Simulation summary

Fe₃Ni (space group Cmmm) by r²SCAN+rVV10 (remark: doubtful: it includes the strain energy of another functional's geometry) -> ΔE (vs. R-3m phase) 14.33 meV per atom
PdSe (space group P63/mmc) by DFT-r2SCAN (remark: doubtful: it includes the strain energy of another functional's geometry) -> ΔE (vs. R-3m phase) -61.09 meV per atom
2H-tantalum disulfide by r²SCAN+rVV10 (remark: doubtful: it includes the strain energy of another functional's geometry) -> ΔE (vs. R-3m phase) -16.66 meV per atom
MnCo₃ (space group P6₃/mmc) by SevenNet-0 (machine-learned potential) (remark: doubtful: it relaxed to a cell whose proportions differ from the given one's by over 8%) -> ΔE (vs. R-3m phase) -11.30 meV per atom
zirconium ditelluride (space group P6₃/mmc) by vdW-DF3-opt1 (remark: doubtful: it includes the strain energy of another functional's geometry) -> ΔE (vs. R-3m phase) 94.62 meV per atom
EuNi₄Sb₂ (space group P4₂/mnm) by HSE12s (remark: doubtful: it includes the strain energy of another functional's geometry) -> ΔE (vs. R-3m phase) -110.1 meV per atom
MgCdCl2 (space group C2/m) by DFT (LDA) (remark: doubtful: it includes the strain energy of another functional's geometry) -> ΔE (vs. R-3m phase) -12.16 meV per atom
Pt₃Ag₅ (space group P4/mmm) by vdW-DF-cx (remark: doubtful: it includes the strain energy of another functional's geometry) -> ΔE (vs. R-3m phase) 24.94 meV per atom
silver bismuth telluride (space group R-3m), initial space group P-3m1 by DFT-HSE06 (remark: doubtful: it includes the strain energy of another functional's geometry) -> ΔE (vs. R-3m phase) -5.73 meV per atom
manganese ditelluride (space group P-3m1) by LDA (VWN) (remark: doubtful: it includes the strain energy of another functional's geometry) -> ΔE (vs. R-3m phase) -6.41 meV per atom
BaIr (space group Cmcm) by SCAN (remark: doubtful: it includes the strain energy of another functional's geometry) -> ΔE (vs. R-3m phase) 28.22 meV per atom
SnSb3 (space group I4/mmm) by SevenNet-0 (machine-learned potential) -> ΔE (vs. R-3m phase) 22.18 meV per atom